DFT results

crystal	space group	system	functional	result
Y2Sc3N5	I4/mmm	-	MACE-MPA-0 (machine-learned potential)	volume per atom 13 Å^3/atom
ordered Ta0.75Nb0.25C	I4/mmm	neutral missing Nb atom, simulation box of 32 atoms	GGA-PBEsol	density of electronic states g(E) within roughly 0.4 eV on either side of the Fermi level 0.306 states/eV per atom
3C-SiC	F-43m	(110) facet, H-terminated 4.6 Å slab	GGA-PBE	electron affinity χ 2.6 eV
WGeSi	I4mm	(100) surface, 8.1 Å film	optB88-vdW	density of electronic states g(E) within roughly 0.2 eV on either side of the Fermi level 0.543 states/eV per atom